Computed values

Task: estimate the RPBE on r2SCAN geometries result for one impact of a neutral 25 eV Ar atom on β-phase Si3N4(0001), clean and reconstructed (normal incidence, aimed at a point 0.1 Å from the middle of the widest gap between the top atoms, trajectory passing 0.24 Å from N 1.7 Å below the top and 1.54 Å from Si 1.9 Å below the top, slab at 0 K, at peak force on the projectile) (remark: not checked against measurements; one trajectory, not a mean).
Answer: potential energy relative to the slab at rest and the projectile at infinity 10.57 eV

Task: estimate the r2SCAN+rVV10 on r2SCAN geometries result for one impact of a neutral 50 eV Ne atom on bare monoclinic HfO2(-111) (incident along the normal, on a line that passes 0.80 Å from O 1.2 Å below the top and 1.59 Å from Hf 1.2 Å below the top, slab at 0 K, at the moment of the greatest force on the projectile) (remark: not checked against measurements; one trajectory, not a mean).
Answer: potential energy relative to the slab at rest and the projectile at infinity 17.56 eV

Q: What does PBEsol on r2SCAN geometries give for one impact of a neutral 25 eV Ar atom on clean Si(100)-p(2×2) asymmetric-dimer surface after addition of 13.5 F/nm² (incident along the normal, aimed at a point 0.1 Å from the highest atom, which is F, on a line that passes 0.10 Å from F 1.0 Å above the top and 1.01 Å from Si 0.2 Å below the top, slab at 0 K, at the moment of the greatest force on the projectile) (remark: not checked against measurements; one trajectory, not a mean)?
A: The potential energy relative to the slab at rest and the projectile at infinity is 9.06 eV.